Calculations on Cu2SO3 in P21/c with r2SCAN (remark: doubtful) yield a directional harmonic mean hole mass ⟨1/m_h*⟩⁻¹ of 4.229 m₀.

With RS-DDH, we obtain for Mg2TeO5 in Cmcm a calculated band-gap energy of 5.33 eV.